Calculated properties

With HSE, we obtain for SnSi3O8 (P3m1) a theoretical lowest direct bandgap of 5.054 eV.
With GGA-PBEsol, we obtain for In5P2Sb3 (R3m, #160) (remark: doubtful: the gap is so narrow that the bands may be crossed or inverted) a theoretical lowest direct bandgap of 0.036 eV.
With HSE06@PBE, we obtain for WMo3S8 (Pmm2, #25) (+1% biaxial strain in the (010) plane) a theoretical lowest direct bandgap of 1.951 eV.
Calculations on Sn3GeSi2N8 (Pm, #6) (+0.75% uniaxial strain along [010]) with HSE06@PBE yield a theoretical lowest direct bandgap of 2.300 eV.